Computed values

rhombohedral Ca4Ag2InGa (R-3m), substitutional Hg on the Ga site, sublattice concentration 1/4 by HSE12s → DOS within ~0.4 eV of E_F 0.539 states/eV per atom
Co2Al3 (I4/mmm), neutral Al vacancy (next to 9 Al and 5 Co), 25-atom cell by DFT (PBEsol) → DOS within ~0.4 eV of E_F 0.487 states/eV per atom, spin polarization around the Fermi energy 12.78 %, net magnetic moment of the simulation cell (spin only) 3.308 μ_B, maximum site-projected spin moment 0.462 μ_B
cubic CoSiGe (F-43m) by DFT (LDA) → calculated band-gap energy 0.00 eV
cubic BeCu3S4 (P-43m) by PBEsol+DMFT → calculated band-gap energy 0.00 eV
monoclinic KNbO3 (Pm) by r2SCAN0 → calculated maximum gap around the Fermi energy 4.340 eV, calculated E_LUMO − E_HOMO 4.340 eV
hexagonal LiSrP(11-20) slab (P-6m2), 6.4 Å thick film by DFT (r2SCAN) → average nearest-neighbor distance ⟨d_NN⟩ 2.559 Å, slab thickness between the outermost nuclei 4.324 Å, minimum distance between any two atoms 2.324 Å
trigonal Pt3ZrTeSe7 (P3m1), neutral Te-on-Se antisite (site 6 of 7), 36-atom supercell, elemental reference states by PET-MAD-S 1.6 (machine-learned potential) (remark: doubtful: it includes the strain energy of another functional's geometry) → defect formation energy 0.84 eV
rhombohedral LiNbO3 (R3c), substitutional Cu on the Li site, 12.5% Cu substitution by hybrid DFT (HSE06) → calculated maximum gap around the Fermi energy 2.985 eV, calculated E_LUMO − E_HOMO 2.985 eV [measured: undoped LiNbO3 (R3c): optical gap = 3.8 eV (optical absorption)]
orthorhombic MgPb2SSe2(100) slab (Imm2), 8.1 Å thick film by DFT (PBEsol) → calculated E_g (direct) 1.449 eV
triclinic In3Ga4As2Sb5 (P1) by DFT (r2SCAN) → unit-cell parameter a 4.367 Å, b 9.773 Å, cell length c 10.71 Å
trigonal Hf5TaC2 (P3m1), substitutional N on the C site (next to 3 Hf and 3 Ta), 25% N substitution by hybrid DFT (HSE06) → DOS within ~0.4 eV of E_F 0.560 states/eV per atom
orthorhombic TaWMo2(010) slab (Immm), 9.0 Å thick film by LDA (VWN) (remark: doubtful: it includes the strain energy of another functional's geometry) → surface energy σ 3.26 J m⁻²
Sn3Ge4 (P-1) by hybrid DFT (HSE06) → DOS within ~0.4 eV of E_F 0.034 states/eV per atom
monoclinic Ga3Al4PAs6 (Cm), substitutional Cd on the Ga site (next to 2 As and 2 P), sublattice concentration 1/6 by DFT (r2SCAN) → unit-cell parameter a 13.29 Å, b 3.992 Å, cell length c 12.09 Å, doped-site bond distance d_avg, averaged over the 4 nearest neighbours 2.582 Å, relative change in mean atomic volume 1.508 %
SrAgIn (P31m), Pd substituting for Ag (next to 3 In and 6 Sr), 1 in 9 by r2SCAN+SOC → DOS within ~0.4 eV of E_F 0.543 states/eV per atom
tetragonal K2MgSnS4 (I-42m) by DFT (PBEsol) → calculated band-gap energy 2.46 eV